Q: What does SevenNet-0+D3(BJ) (machine-learned potential) give for Li8GeO6 in R-3?
A: The lowest q = 0 optical phonon frequency ν$_{opt}$ (minus sign if imaginary) is 207.9 cm⁻¹.

Task: estimate the PBE+D3(BJ) result for GaAlP2 in P3m1 (on the lattice of GaAlAs2).
Answer: lowest q = 0 optical phonon frequency ν$_{opt}$ (minus sign if imaginary) 97.08 cm⁻¹